Calculated properties

## MeOH adsorbed on bare In0.5Ga0.5As(110), coverage 0.69 per nm², intact
r2SCAN+rVV10 results
remark: this method missed its lab check; the alloy is an ordered stand-in
adsorption energy (negative if bound): -1.03 eV

## the gas-phase ligand exchange MoF6 + AlI3 → MoF5I + AlFI2
PBE0-D3(BJ)//ωB97X-D3(BJ) (ωB97X-V for some structures) results
remark: not checked against measurements
transition-state enthalpy at 298 K (relative to the separated reactants, singlet path, step 2 of 2): -6.4 kJ/mol

## non-crystalline Si3N4 with 4.3 surface NH2 and 4.3 surface NH per square nanometer, (1-ethyl-1,4-cyclohexadiene)(ethylbenzene)ruthenium adsorbed on a full inhibitor layer of acetic acid (bound by AcOH + NH2* → C2H3O2* + NH3; 4.3 per nm²), in-plane cell area 1.16 nm², pressure of the gas 10 Pa
transition-state theory on ωB97M-V//r2SCAN+rVV10 results
remark: not checked against measurements; crowded by its periodic images; one patch of a glass that a learned potential made; the slab has a lower form; with estimated vibrations
log10 of the equilibrium fractional coverage by the intact molecule, ignoring reactions (250 °C): -5.2

## diamond-cubic Ge (Fd-3m) with 3.12% of its atoms replaced by Sb (1.4×10²¹ cm⁻³), neutral dopants in a periodic supercell, undoped r2SCAN lattice parameters, without SOC, CBM taken at L
LAK on r2SCAN geometries results
remark: the same calculation in HSE06 missed its lab check; the sampled k-points may miss some valleys
Fermi level above the valence band edge: 1.217 eV
rise of the absorption edge: 0.462 eV
optical effective mass of the electrons: 0.215 m_e
unscreened plasma energy: 2.96 eV

## zinc-blende AlAs (F-43m), W on Al's site
r2SCAN with HSE06 band edges results
remark: a charge may not be stable
lowest stable charge: -1 e

## AlSb, Mg_Al center, charge state -1
r2SCAN meta-GGA results
distance from Mg to Sb (the 4 nearest Sb): 2.76 Å
stretching force constant between Mg and Sb (the 4 nearest Sb): 4.1 eV/Å²

## the gas-phase dissociative ionization e⁻ + GeH2(OH)2 → GeH2(OH) + OH⁺ + 2 e⁻
B2GP-PLYP-D3(BJ)//ωB97X-D3(BJ) results
remark: not checked against measurements
thermochemical threshold energy at 0 K: 17.40 eV

## m-HfO2, v_O-La_Hf complex, charge 0, spin 1/2, on the O site with 3 Hf at a mean 2.08 Å, about C1 symmetry, nucleus: Hf with 6 O at 2.01 to 2.24 Å, 3.57 Å from the atom with the most spin
r2SCAN on HSE06 geometries results
net spin on the atom (in its Voronoi cell): 0.229 electrons